Calculated properties

PBEsol + transition-state theory with r2SCAN vibrations run on scandium monosilicide (Cmcm), stoichiometric composition (remark: the same calculation in r2SCAN missed its lab check on diffusion in compounds; a lower path may exist) finished: Ea of the net-transport (non-tracer) diffusivity of Si along b at 300 °C = 4.97 eV, log10 D_Si (cm²/s) at 100 °C, ∥ b, net transport, not tracer = -66.0, log10 D_Si (cm²/s) at 300 °C, ∥ b, net transport, not tracer = -42.5, log10 D_Si (cm²/s) at 400 °C, ∥ b, net transport, not tracer = -36.1
HSE06 on r2SCAN geometries run on amorphous In-Zn oxide (In:Zn = 2:1), O atom (bonded to 4 In; 2.82 Å from the defect) at interstitial H (charge -1; as a hydroxyl; nearest metals Zn at 2.5 Å, Zn at 2.6 Å, In at 2.6 Å, In at 2.6 Å and In at 2.8 Å) (remark: such values missed their lab check; a learned potential made the glass; it may ionize in a larger cell; metals trap two of the electrons, and in HSE06 such forms are almost never as stable as charge +1; includes a lasting rearrangement of the glass) finished: ¹⁷O C_Q = 1.89 MHz
r2SCAN ΔSCF on r2SCAN+rVV10 geometries run on hydroxylated (-111) face of monoclinic-phase HfO2 bearing 2.3 terminal and 2.3 bridging OH groups per square nanometer, N atom (in C6H18N3Zr; bonded to 2 C and Zr) of reacted Zr(NMe2)4 (split into C6H18N3Zr (on Hf and O) and C2H7N (with H from the slab, with no bond to the surface)), at a coverage of 0.76/nm² (remark: not checked against measurements; other products may be lower) finished: N 1s core-level shift relative to N bonded to 2 C and Zr in gas-phase Zr(NMe2)4 = -0.21 eV, N 1s initial-state CLS (vs. N bonded to 2 C and Zr in gas-phase TDMAZr) = 0.71 eV, final-state (screening) part of the N 1s shift (relative to N bonded to 2 C and Zr in gaseous Zr(NMe2)4) = -0.92 eV
PBEsol run on NiSi2 (Fm-3m), randomly placed interstitial H atoms, 12.1 per 100 lattice sites (remark: many defects may have changed form on relaxing; not fully relaxed) finished: minimum H–H nearest-neighbor distance = 2.52 Å, d_min(H–Ni) = 1.53 Å, d_min(H–Si) = 1.52 Å, minimum Ni–Ni nearest-neighbor distance = 3.58 Å, d_min(Ni–Si) = 2.21 Å, minimum Si–Si nearest-neighbor distance = 2.34 Å
r2SCAN+rVV10 run on otherwise hydrogen-covered silicon (110) face, gain peak (mostly the Ge-H stretch of GeH bonded to two Ge) in the infrared difference spectrum (after less before, reacting groups only, field normal to the surface, 20 cm-1 line width) of the step GeH3* → GeH* + H2(g) (at two bonded surface atoms (Ge-GeH3 and Ge-H)), in-plane cell area of 1.3 nm² (remark: not checked against measurements; this method's intensities are noisy on Si and Ge, and weak ones by twofold or more; the product may have lower forms) finished: IR intensity gain per cell, expressed as a single line of equal peak height = 1.0 km/mol
HSE06 on r2SCAN geometries run on amorphous In-Ga-Zn oxide (In:Ga:Zn = 1:1:4), In atom (neighbours O at 2.05, 2.10, 2.15, 2.18 and 2.26 Å; nearest metal Zn at 3.06 Å; 5.45 Å from the defect) at an O vacancy (charge +1; the missing O was bonded to 3 Zn; nearest metals Zn at 1.9 Å, Zn at 1.9 Å, Zn at 2.5 Å, Zn at 3.0 Å and Zn at 3.0 Å) (remark: not checked against measurements; a learned potential made the glass; it may ionize in a larger cell; this method's Ga and In couplings were 30 to 70% too small in two measured radicals; the isotropic part lacks core polarization; this form is never the stable one in HSE06) finished: ¹¹⁵In isotropic hyperfine coupling constant = 134 MHz, ¹¹⁵In HFCC (smallest-magnitude principal component) = 132 MHz, middle eigenvalue of the In-115 hyperfine matrix (ordered by magnitude) = 132 MHz, principal hyperfine parameter Aii of ¹¹⁵In (largest in magnitude) = 138 MHz
HSE06 on r2SCAN+rVV10 geometries run on La-doped wurtzite GaN with La on 41.7% of cation sites, fully relaxed Ga28La20N48 supercell, one special quasi-random structure (remark: this method missed its lab check) finished: theoretical bandgap (counting any defect levels) = 2.04 eV
HISS run on oxygen vacancy near the a-Al2O3/a-InGaZn4O7 interface, mixed In/Zn coordination (2 In, 2 Zn), 1.4 Å inside a-InGaZn4O7 from interface 2 (remark: one site in one model; a metastable level in HSE06; the glass itself may hold the carrier; the same calculation in HSE06 missed its lab check) finished: trap energy ET − EV for the +1/0 transition, with respect to the a-InGaZn4O7 valence band = 2.59 eV
r2SCAN run on fluorine-on-oxygen substitutional defect in InGaZnO4 (amorphous, low density, 5.53 g/cm³), charge +1, as a fluoride ion, with F bonded to In at 2.15 Å, In at 2.19 Å, Zn at 2.34 Å (remark: a learned potential made the glass) finished: largest harmonic vibrational wavenumber with only the defect atoms free to move = 405 cm⁻¹, atoms-in-molecules (AIM) charge on that fluorine atom = -0.78 e
r2SCAN run on amorphous In-Ga-Zn oxide (In:Ga:Zn = 1:3:2), Ga atom (bonded to 4 O; 3.98 Å from the defect) at an O vacancy holding two H (charge +2; as one H on metal and a hydroxyl; the missing O was bonded to 2 Ga and 1 Zn; nearest metals Ga at 1.7 Å, Zn at 1.9 Å, Ga at 2.5 Å, Ga at 3.1 Å and In at 3.5 Å) (remark: not checked against measurements; a learned potential made the glass; without the cell's charged background, about 0.2 eV higher per unit of positive charge; with the core hole its sign may differ) finished: initial-state contribution to the Ga 1s binding energy shift from the average over Ga atoms in the defect-free film = 0.07 eV, initial-state gallium 1s core-electron binding energy minus that of the same atom without the defect = -0.11 eV
rev-vdW-DF2 run on breakup of surface-bound CCHCHCCHC into adsorbed CHCCHCHC and a C adatom on the (111) face of rhodium already carrying 6.0 oxygen atoms per square nanometer, in-plane cell area 1.01 nm² (remark: the layer rearranges into a higher form than its reference, and a lower one may exist) finished: breaking C–C bond length in the transition state = 2.27 Å, transition-state imaginary-mode wavenumber with immobile slab atoms, sign dropped = 162 cm⁻¹, Q_ads^TS (Bader, net) = -0.56 e, zero-point energy correction to the forward activation energy = -0.07 eV
r2SCAN+rVV10//rev-vdW-DF2 run on decomposition of adsorbed Al(C2H5)Br2 to adsorbed AlBr2 and adsorbed C2H5 on Al/Sc-terminated Al3Sc(111) (remark: this method puts whole depositions too far uphill) finished: reaction energy for separately adsorbed reactants and products = 0.27 eV
HSE06 run on 4H-SiC (P63mc), In on C's site, on the 2b site with 4 Si neighbours at a mean 1.88 Å (remark: the host's gap may be too narrow; not checked against measurements) finished: triple donor level (3+/2+) above Ev = 0.44 eV, triple donor level (3+/2+) below Ec = 2.70 eV, double donor level (2+/+) above Ev = 1.01 eV, double donor level (2+/+) below Ec = 2.13 eV, donor level (+/0) above Ev = 1.63 eV, donor level (+/0) below Ec = 1.51 eV
ωB97M-V//ωB97X-D3(BJ) run on the gas-phase dissociative ionization e⁻ + Se(SiMe3)Cl → SeCl⁺ + SiMe3 + 2 e⁻ (remark: not checked against measurements) finished: thermochemical reaction threshold ΔE(0 K) = 12.75 eV
transition-state theory on optB88-vdW//r2SCAN+rVV10 run on clean (110) facet of Mo, reaction MoCl5 → MoCl4* + Cl* at a full inhibitor layer of isopropanol (bound by iPrOH → C3H7O* + ½ H2; 3.9 per nm²), surface cell area 1.54 nm², p = 10 Pa (remark: not checked against measurements; other bonds change too; the inhibitors move aside, over an unknown barrier; with estimated vibrations) finished: log10 of the reverse rate constant in s⁻¹ at 400 °C = 11.8, log10(r_fwd / s⁻¹) per site at 400 °C, reverse reaction neglected = 4.1
r2SCAN+rVV10 run on (111)-oriented platinum with a clean surface, removal of one surface atom as Pt(g), surface area of 0.80 nm² per cell (remark: not checked against measurements; an upper bound; r2SCAN+rVV10's magnetism here may be an artefact) finished: minimum removal energy over the sites sampled, any ligands coming from the surface = 7.40 eV
r2SCAN-D4//ωB97X-D3(BJ) run on the gas-phase dissociative electron attachment e⁻ + ZrEt → Zr⁻ + C2H5 (remark: not checked against measurements; a ground state's spin is unsure; an atom's spin-orbit lowering may be too small) finished: thermochemical reaction threshold ΔE(0 K) = 1.72 eV
transition-state theory on PBE0-D3(BJ) run on gas-phase reaction MoCpEt(CO)3 + NH3 → MoEt(NH2)(CO)3 + CpH (remark: not checked against measurements; the saddle lies below the separated products; the barrier from the reactants' complex may be much higher) finished: log10 of the pseudo-first-order rate constant in s⁻¹ at 100 Pa of co-reactant and 200 °C = -17.1, log10 of the pseudo-first-order rate constant in s⁻¹ at 100 Pa of co-reactant and 300 °C = -13.7, log10 of the pseudo-first-order rate constant in s⁻¹ at 100 Pa of co-reactant and 400 °C = -11.2
rev-vdW-DF2 run on adsorbed Al(CH3)F on W(110) (remark: some starts fell apart, so it may be short-lived) finished: d_min(Al–W), adsorbate Al to surface W = 2.64 Å, d_min(F–W), adsorbate F to surface W = 2.21 Å, adsorbate Al–C bond length = 1.95 Å, adsorbate C–H bond length = 1.10 Å, adsorbate Al–F bond length = 1.79 Å
PBEsol on HSE06 geometries run on wurtzite AlN (P63mc), interstitial C, charge +1, spin 1/2, about Cs symmetry, nucleus: N with 1 C at 1.24 Å and 2 Al at 1.91 Å, with the most spin finished: ¹⁴N isotropic hyperfine coupling constant = 5.90 MHz, ¹⁴N anisotropic hyperfine constant b (A∥ = a + 2b) = 21.9 MHz, quadrupolar coupling constant CQ for nitrogen-14 = 2.38 MHz, spin density integrated over the atom's Voronoi cell = 0.421 electrons
B2GP-PLYP-D3(BJ)//ωB97X-D3(BJ) run on gaseous Zr(NH2)2(NMe2)2, name: diamidobis(dimethylamido)zirconium (remark: not checked against measurements) finished: vertical IP = 7.79 eV, adiabatic IP = 6.93 eV
LAK on r2SCAN geometries run on amorphous indium-zinc oxide (1:2 In:Zn), In atom (bonded to 6 O; 3.70 Å from the defect) at interstitial H (charge -1; as H on metal; nearest metals Zn at 1.6 Å, In at 2.0 Å, Zn at 2.3 Å, Zn at 2.8 Å and In at 3.3 Å) (remark: such values missed their lab check, which had only other elements; a learned potential made the glass; usually not the lowest form at this charge) finished: ¹¹⁵In nuclear quadrupole coupling constant (C_Q) = -220 MHz
r2SCAN-D4//ωB97X-D3(BJ) run on dissociative electron attachment to gas-phase YF2 yielding YF⁻ + F (remark: not checked against measurements) finished: thermochemical reaction threshold ΔE(0 K) = 6.02 eV
harmonic transition-state theory on RPBE//rev-vdW-DF2 run on reaction AlH(CH3)2Cl* + RuCl3* → Al(CH3)2Cl* + RuHCl3* on the Al-terminated RuAl(100) surface (remark: the barrier may be far too high, as the path may not begin at the reactant's lowest pose) finished: log10 of the reverse rate constant in s⁻¹ at 300 °C, per site at unit coverages = -0.7